Task: estimate the r²SCAN+rVV10 result for La8As3Se4 (C2/m).
Answer: mean La Bader volume 26.3 Å^3, mean As Bader volume 35.4 Å^3 and mean Se Bader volume 33.0 Å^3

Q: What does DFT (r2SCAN) give for RbLi4Cu3F12 (Im-3, no. 204)?
A: The mean Rb Bader volume is 19.4 Å^3, the mean Li Bader volume is 3.0 Å^3, the mean Cu Bader volume is 9.5 Å^3 and the mean F Bader volume is 12.8 Å^3.

Q: What does DFT (r2SCAN) give for Zr6CoZn (I4/mmm, no. 139) (remark: metallic, and in good metals electrons carry most of the heat)?
A: The Pugh's ratio B/G is 2.32, the longitudinal sound velocity is 4.87 km/s, the transverse acoustic velocity is 2.55 km/s, the Debye sound velocity v_D is 2.85 km/s, the Debye temperature T_D is 310 K and the κ_ph,min is 0.74 W m-1 K-1.

Task: estimate the r²SCAN+rVV10 result for Ra4TeSe3 (Pmmm, no. 47).
Answer: mean Ra Bader volume 33.8 Å^3, mean Te Bader volume 54.6 Å^3 and mean Se Bader volume 46.8 Å^3

Q: What does DFT (r2SCAN) give for Y2RhAl (P21/m, no. 11)?
A: The V_zz(Rh) is -11.7 ×10²¹ V/m², the rhodium electric field gradient (EFG) asymmetry parameter is 0.44, the V_zz(Al) is -1.07 ×10²¹ V/m², the aluminum electric field gradient (EFG) asymmetry parameter is 0.94, the unsigned quadrupole coupling constant (QCC) of Al is 3.78 MHz and the maximum aluminum nuclear quadrupole resonance (NQR) frequency is 1.01 MHz.

Q: What does r²SCAN+rVV10 give for BaSrPI (R3m, no. 160)?
A: The effective mass of electrons in the (001) plane is 0.46 m_0 and the electron mass parallel to the c-axis is 0.48 m_0.

Q: What does DFT (r2SCAN) give for Hf2Ni3CuIn2 (P3m1, no. 156)?
A: The B_0 is 150 GPa.

Task: estimate the DFT (r2SCAN) result for FeRh2Pd (R-3m, no. 166).
Answer: density of states at the Fermi level 1.30 per eV per atom

Q: What does r²SCAN+U+rVV10 give for CeMn2I8 (C2/m)?
A: The electron occupation of the 5d subshell per cerium atom is 2.1, the electron occupation of the 4f subshell per cerium atom is 1.1, the DOS-weighted average of E − E_VBM over occupied Ce 4f states is -0.69 eV, the electron occupation of the 3d subshell per manganese atom is 5.3, the DOS-weighted average of E − E_VBM over occupied Mn 3d states is -3.84 eV and the electron occupation of the 5p subshell per iodine atom is 5.3.

Task: estimate the hybrid DFT (HSE06) result for Cs2Hg2F7 (P-1, no. 2).
Answer: theoretical band-gap energy 0.7 eV

Task: estimate the DFT (r2SCAN) result for Y3RuAl3Si2 (P-62m, no. 189) (remark: metallic, and in good metals electrons carry most of the heat).
Answer: electronic contribution to the thermal conductivity (WF law, PBEsol, 300 K) 16 W m-1 K-1, Pugh's ratio B/G 1.36, longitudinal sound velocity 6.44 km/s, transverse acoustic velocity 3.92 km/s, Debye sound velocity v_D 4.33 km/s, Debye temperature T_D 480 K and κ_ph,min 1.1 W m-1 K-1

Task: estimate the r²SCAN+rVV10 result for C6H10Ag2I2N2S2 (P-1).
Answer: electron occupation of the 4d subshell per silver atom 9.9, DOS-weighted average of E − E_VBM over occupied Ag 4d states -3.01 eV, electron occupation of the 2p subshell per carbon atom 2.7, DOS-weighted average of E − E_VBM over occupied C 2p states -6.32 eV, electron occupation of the 2p subshell per nitrogen atom 2.8 and DOS-weighted average of E − E_VBM over occupied N 2p states -5.98 eV